amorphous Co56B27Fe17; r²SCAN (remark: a learned potential made the glass); density (d) 7.928 g/cc; mean coordination number 12.0; average bond distance 2.377 Å; ΔE_form -0.0100 eV atom⁻¹
Ti0.51Bi0.4Nb0.09Ox glass; r2SCAN+rVV10 (remark: a learned potential made the glass); density (d) 6.362 g/cc; Young's modulus of elasticity 87.3 GPa; average number of nearest neighbors per cation 5.79; average bond distance 2.115 Å; ΔE_form -2.58 eV atom⁻¹
amorphous Zr86Ti14 oxide; r²SCAN (remark: a learned potential made the glass); low-frequency dielectric constant 23.1
Si0.5K0.25Na0.15P0.1Ox glass; r²SCAN (remark: a learned potential made the glass); low-frequency dielectric constant 5.59
amorphous Co83Y17; r²SCAN (remark: a learned potential made the glass); density (d) 7.600 g/cc; mean coordination number 12.2; average bond distance 2.682 Å; ΔE_form 0.0302 eV atom⁻¹
Co–Mo–B glass (68 at.% Co, 10 at.% Mo and 22 at.% B); r²SCAN (remark: a learned potential made the glass); density (d) 8.552 g/cc; mean coordination number 12.1; average bond distance 2.429 Å; ΔE_form 0.0486 eV atom⁻¹
Ge–Si–Te glass (15 at.% Ge, 20 at.% Si and 65 at.% Te); r2SCAN+D3 (remark: a learned potential made the glass); energy of formation per atom 0.0340 eV atom⁻¹
Si-Zr-Ca-O-N glass (cation ratio Si:Zr:Ca = 72:22:6, N/(N+O) = 0.67); r2SCAN with HSE06's shift (remark: a learned potential made the glass); calculated optical band gap E_g from the Tauc plot 3.61 eV; refractive index at 633 nm 2.076
amorphous Si62B32Zr6 oxynitride with 57% N; r²SCAN (remark: a learned potential made the glass); low-frequency dielectric constant 6.89
Zn0.5Ga0.26Ge0.24Ox glass; r2SCAN with HSE06's shift (remark: a learned potential made the glass); refractive index at 633 nm 1.899
amorphous Si45Y31Al24 oxide; r²SCAN (remark: a learned potential made the glass); low-frequency dielectric constant 8.92
amorphous Fe65B29Mo6; r²SCAN (remark: a learned potential made the glass); density (d) 7.389 g/cc; mean coordination number 12.0; average bond distance 2.437 Å; ΔE_form -0.0123 eV atom⁻¹
Si0.45Mg0.29Al0.17B0.09Ox glass; r2SCAN+rVV10 (remark: a learned potential made the glass); density (d) 2.656 g/cc; Young's modulus of elasticity 90.1 GPa; average number of nearest neighbors per cation 4.23; average bond distance 1.773 Å; ΔE_form -2.97 eV atom⁻¹
amorphous H48B18N18C16 at 2.322 g/cm³; r²SCAN (remark: a learned potential made the glass); low-frequency dielectric constant 6.90
germanium-phosphorus-selenium glass (20 at.% Ge, 10 at.% P and 70 at.% Se); r²SCAN (remark: a learned potential made the glass); low-frequency dielectric constant 8.85
Sn–Ge–Se glass (5 at.% Sn, 20 at.% Ge and 75 at.% Se); r2SCAN with HSE06's shift (remark: a learned potential made the glass); refractive index at 1550 nm 2.548